| Crystal | Symmetry | Theory | Electron density-of-states effective mass [mₑ] | NC (300 K) [cm^-3] | gap to the next-higher conduction band [eV] | mh* [mₑ] | Hole DOS mass mdh [mₑ] | Valence band effective density of states Nv at 300 K [cm^-3] |
|---|---|---|---|---|---|---|---|---|
| elpasolite ScKCs2Cl6 | - | r²SCAN+rVV10 | 11 | 8.8e+20 | 0.00 | 3.0 | 10 | 8.5e+20 |
| olivine-type Ca2SiS4 | - | DFT-r2SCAN | 2.1 | 7.8e+19 | 0.00 | 1.7 | 3.2 | 1.4e+20 |
| Zn3Cs2SiP4 | No. 21 | DFT-r2SCAN | 0.70 | 1.5e+19 | 0.81 | 0.80 | 1.4 | 4.1e+19 |
| In2SiF6 | P-3m1 | DFT-r2SCAN | 1.6 | 5e+19 | 0.37 | 2.8 | 13 | 1.1e+21 |
| K2GeO6H6 | No. 148 | DFT-r2SCAN | 0.44 | 7.3e+18 | 3.26 | 9.8 | 21 | 2.3e+21 |
| K2AsP2 | No. 69 | r²SCAN+rVV10 | 2.5 | 1e+20 | 0.09 | 0.71 | 0.79 | 1.8e+19 |
| BiZrSbO6 | P-31c | DFT-r2SCAN | 0.53 | 9.6e+18 | 0.72 | 0.63 | 0.61 | 1.2e+19 |
| PdBa3As2 | No. 62 | r²SCAN+rVV10 | 0.64 | 1.3e+19 | 0.04 | 0.65 | 2.0 | 7.1e+19 |